At the r2SCAN level, V2Ta2SrO11 [Cm] shows a computed lowest direct bandgap of 3.122 eV.
At the AM05 level, Pb2MoWO8 [I-4] shows an effective mass of electrons of 1.03 m0.
At the r2SCAN level, SnPtCa [P213] shows a formation energy of -0.85 eV per atom.
According to HISS, SmHO2 [P21/m] has a net spin moment of 1.25 μ_B/atom.
At the r2SCAN level, Co2USi2 [Fmmm] shows a net spin moment of 0.16 μ_B/atom.
According to PBEsol, a two-dimensional (2D) nanosheet of tantalum disulphide (uniaxially strained in-plane by +2.4%, normal to a shortest lattice vector, remaining dimensions unchanged) has a computed energy band gap of 0.00 eV.
At the PBEsol level, NiMo2 [I4/mcm] shows a density of states within about 0.2 eV of the Fermi energy of 1.043 states/eV per atom.
According to BLYP+D3(BJ), Mg2SnS4 [I-42m] has a directionally averaged hole effective mass (harmonic mean) of 0.820 m0, a polycrystalline shear modulus in the Voigt-Reuss-Hill approximation of 15.09 GPa, a polycrystalline Young's modulus (Hill) of 39.56 GPa, an elastic constant C11 of 42.24 GPa and an elastic constant C12 of 25.50 GPa.
According to r²SCAN+D3(BJ), BiBaTe2F [C2/m] has a density ρ of 6.480 g/cc, a mean nearest-neighbour (NN) spacing of 2.799 Å, a cell parameter a of 6.379 Å, a unit cell dimension b of 6.302 Å, a length of lattice vector c of 15.83 Å and an angle β between the conventional lattice vectors a and c of 91.89 °.
According to PBEsol+U, MnPbLi2Cl6 [P-1] (up-up-down spin configuration) has a largest on-site spin moment of 4.444 μB and an energy difference ΔE with respect to the FM-initialised solution of -1.177 meV per Mn atom.
According to r2SCAN, MnCrVGe [F-43m] (uniaxial strain ε = -1.2% along [110]) (remark: doubtful) has a net spin moment of 0.50 μ_B/atom.
According to PBEsol, NiCuCl3I [P1] (remark: not the ground state) has an average volume per atom of 26.3 Å3/atom.